We ran r²SCAN+D3(BJ) on indium monotelluride (InTe) (R3m, No. 160) (remark: doubtful: it includes the strain energy of another functional's geometry) and found that its energy relative to the C2/m structure is -44.01 meV/atom.
When tantalum pentoxide (Ta2O5) (C2/m, No. 12) (initialized in the C2 phase) is calculated with PBE (remark: doubtful: it includes the strain energy of another functional's geometry), the energy relative to the C2/m structure is -0.07 meV/atom.
We ran r²SCAN+rVV10 on selenium (Se) (Pm-3m, No. 221) and found that its energy relative to the C2/m structure is 19.52 meV/atom.
When bismuth disulfide (BiS2) (P-3m1, No. 164) is calculated with LDA (remark: doubtful: it includes the strain energy of another functional's geometry), the energy relative to the C2/m structure is 219.0 meV/atom.
We ran PET-OMat-S (machine-learned potential) on AuIn3 (I4/mmm) (remark: doubtful) and found that its energy relative to the C2/m structure is 75.25 meV/atom.
We ran EAM (force field) on Al2Cu (P4/mmm, No. 123) and found that its energy relative to the C2/m structure is 276.0 meV/atom.
We ran PBE on cubic Ba2BiTaO6 (Fm-3m, No. 225) and found that its energy relative to the C2/m structure is 14.59 meV/atom.
We ran r²SCAN+D4 on CaIrO3-type gallium oxide (Cmcm, No. 63) and found that its energy relative to the C2/m structure is 269.5 meV/atom.
When MgZnO2 (R-3m, No. 166) is calculated with PET-MAD-S 1.6 (machine-learned potential), the energy relative to the C2/m structure is 1.38 meV/atom.
When ε-titanium monoxide is calculated with PBE, the energy relative to the C2/m structure is -55.10 meV/atom.
We ran revPBE on bismuth ferrite (BiFeO3) (R3m, No. 160) (remark: doubtful: it includes the strain energy of another functional's geometry) and found that its energy relative to the C2/m structure is 26.66 meV/atom.
When Mn2P2O7 (C2/m) (started as C2) is calculated with r2SCAN (remark: not the ground state; doubtful: it includes the strain energy of another functional's geometry), the energy relative to the C2/m structure is 0.04 meV/atom.